DFT results

## reduced-density amorphous InGaZnO4 (ρ = 4.75 g cm⁻³), Ga atom (neighbours O at 1.81, 1.83 and 1.91 Å; H at 1.64 Å; nearest metal In at 3.14 Å; 1.64 Å from the defect) at an O vacancy holding two H (charge +2; as one H on metal and a hydroxyl; the missing O was bonded to 2 In and 1 Ga; nearest metals Ga at 1.7 Å, In at 2.0 Å, In at 2.4 Å, Ga at 3.3 Å and Zn at 3.8 Å)
r2SCAN ΔSCF results
remark: not checked against measurements; a learned potential made the glass; without the cell's charged background, about 0.2 eV higher per unit of positive charge
Ga 2p XPS binding energy shift vs. the mean over Ga atoms in the defect-free film: 0.46 eV

## beta-Ga2O3 in C2/m, C on O's site next to interstitial H, charge -1, on the O site with 3 Ga at 1.84 to 1.94 Å, atom: Ga with 1 C at 1.94 Å and 5 O at 1.97 to 2.19 Å, 1.9 Å from the defect
HSE06 ΔSCF on r2SCAN geometries results
remark: such values missed their lab check, which had only other elements
Ga 2p BE shift referenced to the same crystallographic site in the pristine host: -1.05 eV
Ga 2p core-level shift with respect to the site-averaged pristine bulk value: -1.09 eV